DFT results

We ran r²SCAN on D03 FeCo₃ and found that its C11 is 285 GPa, its C12 is 163 GPa and its C44 is 147 GPa. We ran r²SCAN on BiSnSbO₆ (space group P312) and found that its C11 is 278 GPa, its C12 is 134 GPa, its C13 is 98.2 GPa, its C33 is 161 GPa, its C44 is 72.3 GPa and its C15 is 20.2 GPa. When La(CN₂)F (space group Cmcm) is calculated with r²SCAN, the C44 is 53.6 GPa, the C55 is 57.7 GPa and the C66 is 35.4 GPa. We ran r²SCAN on MgHf₂S₄ (space group C2/m) and found that its C44 is 57.4 GPa, its C55 is 52.5 GPa, its C66 is 32.1 GPa, its C15 is -3.4 GPa, its C25 is 2.4 GPa and its C35 is -6.8 GPa.